DFT results

Formula & Space group & Case & Method & net atomic charge of Fe from Bader analysis, defect charge state +1 [e] \\
\hline
α-SnO & P4/nmm, tetragonal & point defect Fe_i & r²SCAN+rVV10 & 0.32 \\